DFT results

When an ordered monolayer of the carboxylic acid C13H26O2 (R-COOH → RCOO* + H*, R = dodecyl, H* on a surface anion) on unmodified RuO2 (110) surface (molecular coverage 3.4 nm⁻², 2 per periodic cell) is calculated with rev-vdW-DF2 (remark: this kind of calculation missed its lab check; r2SCAN+rVV10's magnetism here may be an artefact; without spin, though the layer may be magnetic), the d_SAM (top uncoated-surface atom to top adsorbate atom, excl. H) is 10.9 Å.